InGaSe₃ in P2₁/m, No. 11, sheet, 1-layer-thick film | rVV10 | mean distance to the nearest neighbour: 2.514 Å | height between the outermost atoms: 3.392 Å | lattice constant a: 3.945 Å | lattice constant b: 6.913 Å
BaAuIn₂Ge in I4mm, No. 107, (100) surface, slab thickness = 9.3 Å | DFT (r2SCAN) | mean distance to the nearest neighbour: 2.858 Å | distance between the film's outermost nuclei: 7.524 Å | shortest distance between two atoms: 2.558 Å
CoNi₂, (001) film, ca. 10 Å thick, outermost nickel exchanged for silicon | DFT (PBEsol) | mean distance to the nearest neighbour: 2.390 Å | height between the outermost atoms: 8.736 Å | distance from a replaced site to the nearest atom of the rest of the film: 2.354 Å
Sr₄ZnIn, (110) film, ca. 8 Å thick, outermost indium exchanged for gallium | DFT (PBEsol) | mean distance to the nearest neighbour: 3.294 Å | height between the outermost atoms: 5.680 Å | distance from a replaced site to the nearest atom of the rest of the film: 3.251 Å
Sr₂PdIn₂Sn₄ in I4/mmm, No. 139, (101) surface, slab thickness = 17.0 Å | DFT (r2SCAN) | mean distance to the nearest neighbour: 2.904 Å | distance between the film's outermost nuclei: 15.01 Å | shortest distance between two atoms: 2.659 Å
arsenopyrite-type FeAsTe, (010) surface, slab thickness = 9.1 Å | hybrid DFT (HSE06) | mean distance to the nearest neighbour: 2.383 Å | distance between the film's outermost nuclei: 7.964 Å | shortest distance between two atoms: 2.292 Å
AgCu₂ in P3₁12, No. 151, (112̄0) surface, slab thickness = 8.4 Å | DFT (r2SCAN) | mean distance to the nearest neighbour: 2.539 Å | distance between the film's outermost nuclei: 7.619 Å | shortest distance between two atoms: 2.446 Å
Pd₂AuCu₂ in C2/m, No. 12, (001) surface, slab thickness = 12.9 Å | DFT (r2SCAN) | mean distance to the nearest neighbour: 2.580 Å | distance between the film's outermost nuclei: 11.78 Å | shortest distance between two atoms: 2.542 Å
Ti₂VC₂ in C2/m, No. 12, (001) surface, slab thickness = 5.5 Å | DFT (r2SCAN) | mean distance to the nearest neighbour: 1.956 Å | distance between the film's outermost nuclei: 4.238 Å | shortest distance between two atoms: 1.814 Å
MgZnGa in P6̄m2, No. 187, (112̄0) surface, slab thickness = 13.0 Å | DFT (r2SCAN) | mean distance to the nearest neighbour: 2.661 Å | distance between the film's outermost nuclei: 11.23 Å | shortest distance between two atoms: 2.500 Å
double perovskite Sc₂MnNiO₆, (010) surface, slab thickness = 10.7 Å | hybrid DFT (HSE06) (remark: not the ground state) | mean distance to the nearest neighbour: 1.911 Å | distance between the film's outermost nuclei: 9.768 Å | shortest distance between two atoms: 1.767 Å
K₂UO₄ in I4/mmm, No. 139, (001) surface, slab thickness = 6.6 Å | hybrid DFT (HSE06) | mean distance to the nearest neighbour: 2.260 Å | distance between the film's outermost nuclei: 3.873 Å | shortest distance between two atoms: 1.885 Å
RuCuAl₄, (100) film, ca. 12 Å thick, outermost aluminum exchanged for gallium | DFT (PBEsol) | mean distance to the nearest neighbour: 2.496 Å | height between the outermost atoms: 10.28 Å | distance from a replaced site to the nearest atom of the rest of the film: 2.462 Å
Cd2SnSiP4 in I-4, (100) surface, 14.4 Å film | hybrid DFT (HSE06) | mean distance to the nearest neighbour: 2.361 Å | distance between the film's outermost nuclei: 14.37 Å | shortest distance between two atoms: 2.236 Å
RbKN₄ in C2/m, No. 12, (010) surface, slab thickness = 6.7 Å | DFT (r2SCAN) | mean distance to the nearest neighbour: 1.704 Å | distance between the film's outermost nuclei: 4.561 Å | shortest distance between two atoms: 1.146 Å
CaYPt₄Sn₂ in P6̄m2, No. 187, (112̄0) surface, slab thickness = 11.3 Å | DFT (r2SCAN) | mean distance to the nearest neighbour: 2.749 Å | distance between the film's outermost nuclei: 9.280 Å | shortest distance between two atoms: 2.642 Å